First-principles data

Q: What does r²SCAN+U shifted to the HSE06 gap give for LiTiF4 (Cmmm)?
A: The refractive index in the long-wavelength limit is 1.52, the electronic dielectric constant is 2.30, the 589 nm refractive index is 1.53, the long-wavelength refractive-index anisotropy is 0.101, the birefringence (λ = 589 nm) is 0.107 and the νd is 65.

Q: What does r²SCAN+rVV10 shifted to the HSE06 gap give for Sr2SnS3 (C2/c)?
A: The refractive index in the long-wavelength limit is 2.53, the electronic dielectric constant is 6.42, the 589 nm refractive index is 2.82, the long-wavelength refractive-index anisotropy is 0.141, the birefringence (λ = 589 nm) is 0.398 and the direct optical absorption onset E_onset at 1 μm⁻¹ is 2.65 eV.